Task: estimate the HSE06 hybrid DFT result for MnNiSe₃S (Cm) (remark: doubtful).
Answer: magnetization M 0.4 μB per atom